Simulation summary

Crystal	Symmetry	Case	Method	m_h* (harmonic average over directions) [m0]	Elastic strain energy [meV atom⁻¹]	Uniaxial stress (+ tensile, − compressive) [GPa]
ordered Mg₀.₂₅Cd₀.₅Zn₀.₂₅S	P3m1	uniaxial strain ∥ [11̄00]: -1%	r2SCAN	0.537	0.462	-0.559